Y-for-Ru substitution in amorphous Ru50Zr50 (mean of the per-site values) was studied in r2SCAN (remark: not checked against measurements; a learned potential made the glass; some hops differ from the host atom's; only 2 sites gave a value; sites were chosen for an easy hop of the host's atom), where its binding energy with an adjacent ruthenium vacancy, positive when binding is favorable equals -0.07 eV. Be on Ru's site in amorphous Ru37Ta37N26 (mean over sites) was studied in r2SCAN (remark: not checked against measurements; a learned potential made the glass; only 1 site gave a value; sites were chosen for an easy hop of the host's atom), where its binding energy with an adjacent ruthenium vacancy, positive when binding is favorable equals 0.49 eV and its vacancy-hop activation energy relative to Ru self-diffusion (migration barrier difference minus binding energy) equals -1.31 eV.